Computed values

| compound | case | functional | remark | barrier height referenced to the adsorbed state [eV] | TS energy vs. separated reactants [eV] | activation energy for the back reaction [eV] |
|---|---|---|---|---|---|---|
| Ge(001)-(2×1):Cl surface, apart from the reacting sites | reaction C2H4(g) → C2H4* (addition to dangling bonds; one C atom bonds to each site) at the two atoms of one dimer (bare Ge and bare Ge), slab model with a 2.56 nm² lateral cell | rev-vdW-DF2//r2SCAN+rVV10 | r2SCAN+rVV10 missed its lab check on barriers | 0.32 | -0.64 | 0.68 |